Sc$_{4}$InC$_{2}$Bi (space group #187)
functional: r²SCAN
bulk modulus: 94 GPa

HfBa$_{2}$O$_{2}$S$_{2}$ (space group #139)
functional: r²SCAN
bulk modulus: 80 GPa